{"formula": "Cu₄Au₅", "case": "thin film exposing the (001) face, thickness of about 7 Å, with substitution of the outermost Au by Zn", "xc": "DFT (r2SCAN)", "electron work function [eV]": 4.2}
{"formula": "Ru3Pt2", "sg": "I4/mmm", "xc": "GAM", "DOS near E_F (about ±0.4 eV) [states/eV per atom]": 1.243}
{"formula": "AgAl5", "sg": "P3m1", "case": "Au substituting for Ag (site 2 of 2), 1 in 8", "xc": "TM", "DOS near E_F (about ±0.4 eV) [states/eV per atom]": 0.370}
{"formula": "monoclinic Ga₇PAs₅Sb", "sg": "Cm, no. 8", "case": "neutral As vacancy (site 2 of 5), 42 atoms/cell", "xc": "DFT (LDA)", "calculated energy of the lowest unoccupied state relative to the highest occupied state [eV]": 0.000}
{"formula": "orthorhombic Ag₃PSe₄", "sg": "Pmn2₁, no. 31", "case": "vanadium dopant on an Ag site (site 1 of 2), 16.7% V-doped", "xc": "DFT (r2SCAN)", "average distance from the dopant site to its 6 nearest neighbors [Å]": 2.767, "atomic volume change ΔΩ/Ω_0 [%]": 4.962}
{"formula": "Fe2SnBiO6", "sg": "R3", "case": "Ru substituting for Fe (3-fold site), 1 in 8", "xc": "DFT-PBEsol", "remark": "not the ground state", "substitution energy [eV]": 0.9}
{"formula": "hexagonal AuAgCs₂Te₂(11-20) surface", "sg": "P-6m2, no. 187", "case": "9.5 Å slab", "xc": "TASK", "ionization energy [eV]": 4.0}
{"formula": "LiNbO3-type SnZnO₃", "sg": "R3c, no. 161", "case": "Pd dopant on a Zn site, 1-in-8 replacement", "observed": "undoped SnZnO3 (R3c): band gap = 3.4 eV", "xc": "GW (G0W0 from HSE06)", "calculated largest spacing between adjacent energy levels near the Fermi level [eV]": 2.297, "calculated energy of the lowest unoccupied state relative to the highest occupied state [eV]": 2.297}
{"formula": "orthorhombic ordered BAl₀.₅In₂.₅Sb₂As₂", "sg": "Imm2, no. 44", "xc": "DFT (r2SCAN)", "theoretical density [g cm⁻³]": 5.523, "mean nearest-neighbour distance [Å]": 2.401, "a-axis lattice constant [Å]": 8.335, "lattice parameter b [Å]": 8.484, "unit-cell edge length c [Å]": 11.99, "Al–neighbour distance averaged over the 4 closest atoms [Å]": 2.616}
{"formula": "triclinic MoW₃V₃(001) surface", "sg": "P-1, no. 2", "case": "12.1 Å slab", "xc": "r²SCAN+SOC", "remark": "doubtful: it includes the strain energy of another functional's geometry", "E_surf [J/m2]": 3.8}
{"formula": "trigonal GaRaAs", "sg": "P3m1, no. 156", "xc": "DFT (r2SCAN)", "directionally averaged hole effective mass (harmonic mean) [m_e]": 0.333}
{"formula": "TaPt", "sg": "Pmma", "case": "(001) surface, 14.9 Å film", "observed": "bulk TaPt (phase not stated): band gap = 0 eV (a metal, no gap)", "xc": "hybrid DFT (HSE06)", "calculated band-gap energy [eV]": 0.0}
{"formula": "Zn2SeTe", "sg": "P3m1", "case": "neutral Zn vacancy (site 4 of 8), 48-atom cell", "observed": "undoped ZnSe0.5Te0.5 (alloy, F-43m): band gap = 2.3 eV", "xc": "DFT-PBEsol", "remark": "doubtful: the moment doesn't fit the electron count, so bands are partly filled on this k-mesh", "calculated largest spacing between adjacent energy levels near the Fermi level [eV]": 0.902, "calculated energy of the lowest unoccupied state relative to the highest occupied state [eV]": 0.000}
{"formula": "rhombohedral Ni₂BaGe", "sg": "R-3m, no. 166", "xc": "DFT (LDA)", "DOS near E_F (about ±0.2 eV) [states/eV per atom]": 0.799, "average electron speed at the Fermi level [10⁵ m/s]": 3.802}
{"formula": "trigonal FeMn₄Ge₃", "sg": "P-31m, no. 162", "case": "neutral Fe-on-Ge antisite defect, 32 atoms/cell", "xc": "hybrid DFT (HSE06)", "DOS near E_F (about ±0.4 eV) [states/eV per atom]": 0.294, "spin polarization near the Fermi level [%]": -21.96, "total spin moment per cell [μB]": 69.69, "largest local magnetic moment (spin contribution) [μB]": 3.944}
{"formula": "InBiTe2", "sg": "R3m", "xc": "hybrid DFT (HSE06)", "calculated largest spacing between adjacent energy levels near the Fermi level [eV]": 0.557, "calculated energy of the lowest unoccupied state relative to the highest occupied state [eV]": 0.557}